We ran r2SCAN on HSE06 geometries on Al-site Cr in wurtzite AlN [P63mc, hexagonal] (charge +1, spin 1, about C3v symmetry, nucleus: N with 1 Cr at 1.86 Å and 3 Al at 1.93 to 1.94 Å, 1.86 Å from the atom with the most spin, mean of 3 alike) (remark: in a test radical the isotropic part was over 25% off the all-electron value) and found that its isotropic ¹⁴N hyperfine coupling a is -2.67 MHz and its axial ¹⁴N hyperfine coupling b (A∥ = a + 2b) is -1.05 MHz.